Calculated properties

r2SCAN0, of the electrons alone, at long wavelengths run on Ba2Hg(BO3)2 in Aea2 finished: birefringence magnitude = 0.130, refractive index = 1.654